First-principles data

bare TiN(100) surface, H2O adsorbed on a full inhibitor layer of butylphosphonic acid (bound by BuPO3H2 → PC4H10O3* + ½ H2; 5.6 per nm²), surface cell area 1.78 nm², p = 10 Pa / transition-state theory on r²SCAN+rVV10 (remark: this method missed its lab check on layers' densities and losses; its electronic state is in doubt) / log10 θeq of the intact molecule at 250 °C, neglecting reactions: -8.1
bare W(110) surface, WF6 adsorbed, surface cell area 1.13 nm², p = 10 Pa / transition-state theory on r²SCAN+rVV10 (remark: a lower, reacted state exists) / log10 θeq of the intact molecule at 250 °C, neglecting reactions: 0.0